DFT results

Crystal & Space group & Functional & Result \\
\hline
tetragonal VNbF$_6$ & I4/mmm, no. 139 & HSE06 hybrid DFT & G$_H$ 28.37 GPa; E$_{Hill}$ 76.06 GPa; max. atomic spin moment m$_s$ 2.404 μB; Poisson's ratio (Hill) 0.340 \\
triclinic HgZnC$_4$N$_4$Se$_3$S & P1, no. 1 & DFT (PBEsol) & G$_H$ 3.39 GPa; E$_{Hill}$ 8.74 GPa; Poisson's ratio (Hill) 0.288; v$_L$ (polycrystal) 1.811 km s⁻¹; transverse wave speed c$_T$ in a polycrystalline solid 0.988 km s⁻¹ \\
tetragonal In$_3$P$_2$As & P$\bar{4}$m2, no. 115 & GFN1-xTB (tight binding) & G$_H$ 19.48 GPa; E$_{Hill}$ 52.93 GPa; elastic stiffness constant C$_{11}$ 93.14 GPa; elastic stiffness constant C$_{12}$ 41.09 GPa; elastic stiffness constant C$_{13}$ 53.15 GPa; elastic stiffness constant C$_{33}$ 81.64 GPa \\
cubic Ru$_2$VZr & Fm$\bar{3}$m, no. 225 & MACE-MPA-0 (machine-learned potential) & G$_H$ 43.41 GPa; E$_{Hill}$ 120.1 GPa; elastic stiffness constant C$_{11}$ 251.1 GPa; elastic stiffness constant C$_{12}$ 131.3 GPa; elastic stiffness constant C$_{44}$ 34.93 GPa; Poisson's ratio (Hill) 0.383 \\